formula & space group & theory & heat of formation [eV/atom] \\
\hline
Mg6ZnIn12 & R-3, no. 148 & r²SCAN & -0.04 \\